Simulation summary

Formula; Space group; Case; Method; Remark; Surface energy [J/m2]
(10-10) Au3 Ga2 Pd3 surface; P-62m, hexagonal; 12.2 Å thin film; r2SCAN; -; 1.21
(101) Co1 Sc4 surface; I4/m, tetragonal; 5.9 Å thin film; PET-OMat-S (machine-learned potential); -; 0.91
K3LaF6; C2/m; (010) surface, 10.0 Å film; HISS+SOC; doubtful: it includes the strain energy of another functional's geometry; 0.27
(110) Hg1 K1 Te1 Tl1 surface; F-43m, cubic; 8.5 Å thin film; vdW-DF-cx; doubtful: it includes the strain energy of another functional's geometry; 0.43
(110) Ca1 Ru1 Y2 surface; P4/mmm, tetragonal; 12.0 Å thin film; r2SCAN; -; 0.99
(110) Pt3 Rb2 S4 surface; Fmmm, orthorhombic; 11.0 Å thin film; PBEsol; -; 0.92
(10-10) Ir1 Ru5 surface; P-62m, hexagonal; 4.0 Å thin film; PET-OMat-S (machine-learned potential); -; 3.06
(110) Pb1 Sr3 Te4 surface; P4/mmm, tetragonal; 6.6 Å thin film; r2SCAN; -; 0.28
RaCd2As2; P-3m1; (11-20) surface, 9.1 Å film; r2SCAN; -; 0.55
CoAuCu4Sn6; C2/m; (100) surface, 18.7 Å film; HSE06; doubtful: it includes the strain energy of another functional's geometry; 0.99
Na2PtTe2; Cmc21; (100) surface, 7.8 Å film; BEEF-vdW; doubtful: it includes the strain energy of another functional's geometry; 0.53
(11-20) Mg4 Pt1 Si2 surface; R-3m, rhombohedral; 8.8 Å thin film; HISS; doubtful: it includes the strain energy of another functional's geometry; 0.94